Simulation summary

According to HSE06, hexagonal yttrium disilicide (under +3.6% shear between [0001] and [11̄00]) (remark: without LO-TO splitting) has a highest optical phonon frequency at Γ of 420 cm⁻¹.
At the LDA level, InGa₃N₃Sb (Pm) (remark: doubtful: it includes the strain energy of another functional's geometry) shows a heat of formation of -0.13 eV per atom.
According to r2SCAN, MgZn5Te6 (Pmm2) has a calculated VBM–CBM gap of 1.90 eV.
At the r2SCAN level, Mo3In (P4/mmm) shows an electronic DOS in a window of about ±0.2 eV centered on the Fermi energy of 0.609 states/eV per atom and an average vF of 3.403 10⁵ m/s.
According to WC, ordered Hg₀.₂₅Mg₀.₇₅Se (Amm2) has a calculated VBM–CBM gap of 0.94 eV.
According to RPA@r2SCAN, magnesium selenate (I4̄) has a heat of formation of -1.57 eV per atom. Experimentally, MgSeO4 (phase not stated) has a formation enthalpy of -1.673 eV/atom (298 K).
According to HSEsol, CaZnGe (Cmcm) has a calculated VBM–CBM gap of 0.00 eV.
According to HSE06, Hf2CSb (P63/mmc) has a single-crystal elastic constant C33 of 287.0 GPa, a single-crystal elastic constant C44 of 122.7 GPa, a Poisson's ratio (Voigt–Reuss–Hill average) of 0.334, a longitudinal acoustic velocity (polycrystalline average) of 4.461 km s⁻¹, a polycrystalline transverse sound velocity of 2.229 km s⁻¹ and a Debye temperature derived from elastic moduli of 288.0 K.
According to SevenNet-l3i5 (machine-learned potential), YZrInGa (P4mm) has a heat of formation of -0.50 eV per atom.
At the LDA level, Ti₄S₃O₃ (C2) shows a calculated VBM–CBM gap of 0.00 eV.
According to HSE03, BaCu2S2 (I41/amd) (-1% biaxial strain in the (001) plane) has a calculated minimum direct energy gap of 2.500 eV. In experiments on unstrained BaCu2S2 (α, Pnma), the band gap is 2.3 eV.
At the r2SCAN level, ordered LiI₀.₅Br₀.₅ (I4̄2d) shows a me* of 0.38 m_e.
At the r2SCAN level, VFeF₆ (R3̄) (+2% equibiaxial strain in (0001)) (remark: doubtful: the reference from which the result counts may be unsound) shows an elastic strain energy of -26.94 meV atom⁻¹.
According to r2SCAN, Ru₅Al (P6̄m2) has an electronic DOS in a window of about ±0.2 eV centered on the Fermi energy of 0.710 states/eV per atom, a Drude plasma energy ħω_p averaged over directions of 5.947 eV, an unscreened plasma energy in the basal plane of 6.895 eV, an intraband plasma frequency ωp (E ∥ c) of 3.320 eV, a directionally averaged resistivity–mean free path product of 7.637 10⁻¹⁶ Ω m² and a basal-plane ρλ of 5.703 10⁻¹⁶ Ω m².
At the SevenNet-0 (machine-learned potential) level, nickel digermanide (Fm3̄m) shows a G_VRH of 17.26 GPa, a Young's modulus (Voigt–Reuss–Hill average) of 48.98 GPa, a single-crystal elastic constant C11 of 126.7 GPa, a single-crystal elastic constant C12 of 87.20 GPa, a single-crystal elastic constant C44 of 15.77 GPa and a Poisson's ratio (Voigt–Reuss–Hill average) of 0.419.
According to PBEsol, GaAlNAs (R3m) (under +2.4% shear between [0001] and [112̄0]) has an electrical resistivity at 300 K of 48.8 μΩ cm.
At the HSE06+D3(BJ) level, Mo4Se5STe2 (P1) shows a mean atomic volume of 19.7 Å³ per atom.
According to r2SCAN, Ba₄Zn₃HgAs₄ (P1) (remark: doubtful) has a harmonic average of the effective mass of holes over crystal directions of 0.860 m_e.
According to r2SCAN, Rb₂ZrBr₅I (I4mm) (remark: doubtful) has a harmonic average of the effective mass of holes over crystal directions of 0.951 m_e.
According to vdW-DF3-opt2, TiWInC (P6̄m2) has a mean atomic volume of 14.5 Å³ per atom.
According to SCAN, Ba₂CdSb₂ (Cmc2₁) (remark: doubtful: it includes the strain energy of another functional's geometry) has a heat of formation of -1.01 eV per atom.
At the PBEsol level, Ru₃NbN₄ (Pm3̄m) (remark: doubtful) shows a maximum atom-resolved spin moment of 0.296 μB.
At the HSE06 level, GaAlInB₂N₅ (Cm) shows a calculated VBM–CBM gap of 3.19 eV.
At the HSE06 level, Ca₂MgNP (P4/mmm) shows a mean atomic volume of 18.6 Å³ per atom.
According to SOGGA, silver thioaluminate (R3̄m) has a ΔE relative to I4̄2d of 0.74 meV atom⁻¹.
According to HSE06+D3, YPSe₄ (P1̄) has a maximum first-shell P–neighbour separation r_max of 2.217 angstrom.
According to PBEsol, BaAgGa₃ (I4mm) (ε_biax = +2.4% in the (001) plane, all other strains zero) has a calculated VBM–CBM gap of 0.00 eV.
At the PET-MAD-S 1.6 (machine-learned potential) level, LuIn₂GaN₄ (P3m1) shows a heat of formation of -0.60 eV per atom.
According to PBEsol, ScCoSi (P4/nmm) has a single-crystal elastic constant C33 of 183.7 GPa, a single-crystal elastic constant C44 of 65.49 GPa, a Poisson's ratio (Voigt–Reuss–Hill average) of 0.259, a longitudinal acoustic velocity (polycrystalline average) of 6.817 km s⁻¹, a polycrystalline transverse sound velocity of 3.889 km s⁻¹ and a Debye temperature derived from elastic moduli of 524.7 K.
According to vdW-DF3-opt2, PdSe2 (P21/c) (at 3 GPa) has a lowest zone-center optical phonon frequency (negative if imaginary) of 52.91 cm⁻¹.
According to PBEsol, NiGeN₂ (P6₃/mmc) has a bulk modulus of 194 GPa.
According to OFR2, Mg₃TlN (Pm3̄m) has a heat of formation of -0.40 eV per atom.